Formula & Case & Functional & Remark & Areal number density of film Zr to electrode Ti contacts [per nm²] & Minimum distance between Zr in the film and Ti in the electrode [Å] & Average Zr(film)–Ti(electrode) bond length [Å] \\
\hline
ferroelectric o-phase (Pca21) Hf₀.₅Zr₀.₅O₂ (001) layer between two grounded Ti-terminated TiN (111) contacts & 8 cation planes thick, ordered alloy, rock-salt TiN strained to fit the film, abrupt single-domain model, polarization counted from cubic fluorite, with 1/2 O added and 1/2 H added for each outermost cation at its top interface, polarized away from the top interface, at the interface that the polarization points toward & r²SCAN+rVV10 & not checked against measurements; the film became distorted at an interface; the film reconstructed here & 13.9 & 2.88 & 3.37 \\